DFT results

| compound | space group | case | method | volume [Å³ per atom] |
|---|---|---|---|---|
| orthorhombic BaPbNCl | Pmm2 | at 1.5 GPa | r2SCAN | 26.3 |
| LaTiNi2Ge2 | P-3m1 | +1% biaxial strain in the (0001) plane | PBEsol | 17.1 |